First-principles data

| crystal | system | functional | remark | W 4f XPS chemical shift relative to the defect-free host [eV] |
|---|---|---|---|---|
| 2H-tungsten diselenide | substitutional N impurity at the Se site, 2H polytype, at the measured lattice, charge -1, atom: W with 1 N at 2.02 Å and 5 Se at 2.54 to 2.55 Å, 2.0 Å from the defect | HSE06 ΔSCF on r²SCAN geometries | such values missed their lab check, which had only other elements | -0.27 |